## Sr2Al3 (Cmcm)
PBEsol results
volume: 28 Å³/atom